First-principles data

We ran r2SCAN on copper(II) aluminate (No. 227) and found that its average atomic basin volume of copper from Bader analysis is 10.5 Å3, its average atomic basin volume of aluminum from Bader analysis is 3.2 Å3 and its average atomic basin volume of oxygen from Bader analysis is 12.3 Å3. When the strontium tin phosphide SrSn2P2 (No. 166) is calculated with r2SCAN+rVV10, the average atomic basin volume of strontium from Bader analysis is 19.1 Å3, the average atomic basin volume of tin from Bader analysis is 24.6 Å3 and the average atomic basin volume of phosphorus from Bader analysis is 30.2 Å3. We ran r2SCAN+U on Ni2ScSbO6 (No. 146) and found that its average atomic basin volume of nickel from Bader analysis is 9.0 Å3, its average atomic basin volume of scandium from Bader analysis is 8.4 Å3, its average atomic basin volume of antimony from Bader analysis is 9.0 Å3 and its average atomic basin volume of oxygen from Bader analysis is 12.2 Å3. When LaCuAuSn2 intermetallic (No. 129) is calculated with r2SCAN, the average atomic basin volume of lanthanum from Bader analysis is 23.8 Å3, the average atomic basin volume of copper from Bader analysis is 17.3 Å3, the average atomic basin volume of gold from Bader analysis is 24.6 Å3 and the average atomic basin volume of tin from Bader analysis is 24.1 Å3.